Simulation summary

Calculations on ordered Sn0.5Ge0.5HfO4 in Cmm2, #35 (at 6 GPa) with PBE yield an a-axis length of 6.658 Å, a b-axis length of 6.670 Å, a lattice parameter c of 6.304 Å, a ρ_calc of 8.022 g cm⁻³, a mean nearest-neighbour (NN) spacing of 1.984 Å and a minimum first-shell distance around Ge of 1.924 Å. With PBEsol, we obtain for Hg4Zn2Se3Te3 in Pm, #6 an a-axis length of 7.550 Å, a b-axis length of 4.357 Å, a lattice parameter c of 10.72 Å, a ρ_calc of 7.313 g cm⁻³, a mean nearest-neighbour (NN) spacing of 2.605 Å and a conventional unit-cell parameter β of 90.35 degrees. Calculations on GeSi11 in Pmm2, #25 (+1% uniaxial deformation along [010]) with PBEsol yield an a-axis length of 3.860 Å, a b-axis length of 11.71 Å, a lattice parameter c of 5.430 Å, a ρ_calc of 2.581 g cm⁻³, a mean nearest-neighbour (NN) spacing of 2.362 Å and a minimum first-shell distance around Ge of 2.391 Å. Calculations on ScAlN2 in P-3m1 with PBEsol yield an a-axis length of 3.021 Å, a lattice parameter c of 14.81 Å, a ρ_calc of 4.253 g cm⁻³, a mean nearest-neighbour (NN) spacing of 2.126 Å, a minimum first-shell distance around N of 2.074 Å and a largest N–ligand distance in the first coordination shell of 2.189 Å. With r²SCAN, we obtain for Ag2CuSn in P3m1, #156 an a-axis length of 3.086 Å, a lattice parameter c of 26.52 Å, a ρ_calc of 9.068 g cm⁻³, a mean nearest-neighbour (NN) spacing of 2.740 Å, a minimum first-shell distance around Sn of 2.735 Å and a largest Sn–ligand distance in the first coordination shell of 3.089 Å. With PBEsol, we obtain for Ga4Al2N3P3 in P3m1, #156 an a-axis length of 3.501 Å, a lattice parameter c of 17.34 Å, a ρ_calc of 4.219 g cm⁻³, a mean nearest-neighbour (NN) spacing of 2.089 Å, a minimum first-shell distance around Al of 2.068 Å and a largest Al–ligand distance in the first coordination shell of 2.351 Å. With LDA, we obtain for LiPbAlBi2 in Pmmm, #47 an a-axis length of 3.432 Å, a b-axis length of 4.673 Å, a lattice parameter c of 9.280 Å, a ρ_calc of 7.352 g cm⁻³, a mean nearest-neighbour (NN) spacing of 2.877 Å and a minimum first-shell distance around Pb of 2.899 Å. With PBE, we obtain for CdMn5Te6 in C2/m, #12 an a-axis length of 13.84 Å, a b-axis length of 4.172 Å, a lattice parameter c of 10.00 Å, a ρ_calc of 6.671 g cm⁻³, a mean nearest-neighbour (NN) spacing of 2.826 Å and a conventional unit-cell parameter β of 96.22 degrees. Calculations on Fe7Co in Immm, #71 (under biaxial strain of +1% in the (001) plane) with PBEsol yield an a-axis length of 2.826 Å, a b-axis length of 3.987 Å, a lattice parameter c of 15.71 Å, a ρ_calc of 8.437 g cm⁻³, a mean nearest-neighbour (NN) spacing of 2.415 Å and a minimum first-shell distance around Fe of 2.413 Å. In the lab, unstrained V5B2Si (T2, I4/mcm) shows a = 5.81, c = 10.79 Å (X-ray powder diffraction). With r²SCAN, we obtain for T2-V5B2Si (+1% uniaxial deformation along [110]) an a-axis length of 5.777 Å, a lattice parameter c of 10.68 Å, a ρ_calc of 5.677 g cm⁻³, a mean nearest-neighbour (NN) spacing of 2.179 Å, a minimum first-shell distance around V of 2.225 Å and a largest V–ligand distance in the first coordination shell of 2.669 Å. When unstrained PtS2 (CdI2 type (C6), P-3m1) is measured, a = 3.54, c = 5.02 Å. When unstrained PtS2 (P-3m1) is measured, the density is 7.66 g/cm³ (298 K). Calculations on platinum(IV) sulfide in P-3m1, #164 (-0.5% uniaxial deformation along [11-20]) with PBE+D3(BJ) yield an a-axis length of 3.579 Å, a lattice parameter c of 4.684 Å, a ρ_calc of 8.313 g cm⁻³, a mean nearest-neighbour (NN) spacing of 2.390 Å, a minimum first-shell distance around S of 2.390 Å and a largest S–ligand distance in the first coordination shell of 2.393 Å. Calculations on Tl4Ga4SSe7 in P3m1 (at 2 GPa) with PBE+D3(BJ) yield an a-axis length of 3.874 Å, a lattice parameter c of 31.28 Å, a ρ_calc of 6.869 g cm⁻³, a mean nearest-neighbour (NN) spacing of 2.558 Å and an average Tl-site bond length (4 nearest neighbors) of 2.670 Å.